First-principles data

At the r²SCAN level, platinum nickel silicide (PtNiSi) (P4/nmm) shows a ρ × λ parallel to the c axis of 35.71 10⁻¹⁶ Ω m².
At the PBEsol level, intermetallic Ti6ZnGa (Pm-3) shows a softest optical mode frequency at q = 0 (negative if unstable) of 146.7 cm-1, a λep of 0.189 and a 300 K electron mean free path of 8.322 nm.